First-principles data

Formula	Space group	System	Functional	Remark	Result
BrRhTe	C2/m, monoclinic	-	rVV10	-	theoretical electronic band gap 0.37 eV
HfSe₃Te₃Zr₂	-	antimony-for-tellurium substitution (site 3 of 3) in a sheet, substitution level 1/9	PBEsol	-	workfunction 5.11 eV
AsSb₄Y₅	I4/mmm, tetragonal	(110)-oriented surface, 12.1 Å thick film	SevenNet-0 (machine-learned potential)	-	surface energy 0.53 J/m²
MgBiS2Br	C2/m	-	r2SCAN	-	V/N 24.1 Å3/atom
Pd2AgTe4	I41/amd	Cl substituting for Te, 1 in 16	PBEsol	-	electronic density of states near the Fermi level (within about 0.4 eV) 0.542 states/eV per atom
Mo₂S₈TaTi	P-6m2, hexagonal	neutral molybdenum-site vacancy, relative to the pure elements, supercell of 36 atoms	r2SCAN+rVV10	doubtful	formation enthalpy 6.31 eV
GeS₂Se₂Sn	Cm, monoclinic	two-dimensional (2D) nanosheet, 1-layer slab	HSE06+D3	-	mean nearest-neighbor separation 2.495 angstrom; vertical height h between the lowest and highest atoms 2.967 angstrom; a 3.610 angstrom; b-axis lattice constant 6.266 angstrom
Ga₆SSe₅	P3m1, trigonal	neutral selenium-site vacancy (site 2 of 5), 36-atom host supercell	HSE06+D3(BJ)	-	theoretical widest band gap in the vicinity of the Fermi level 0.989 eV; theoretical HOMO-LUMO energy gap ΔE_HL 0.989 eV